r²SCAN run on interstitial W solute atom in organically modified silicate glass (SiCOH) with two methyl groups to every three Si, defect charge +1, energetically preferred site of each cell, arithmetic mean over cells (remark: this method missed its lab check; the glass is a bond-switching model) finished: distance from W to its nearest atom = 1.68 Å